Simulation summary

compound	space group	case	theory	result
MgCuAl₂	Cmcm	Li_Cu center, dopant: Li, 25%	GGA-PBEsol	D(E) averaged from about 0.4 eV below to about 0.4 eV above EF 0.281 states/eV per atom
TlGaSeS	Fmmm	-	GGA-PBE	electron band mass 0.33 m0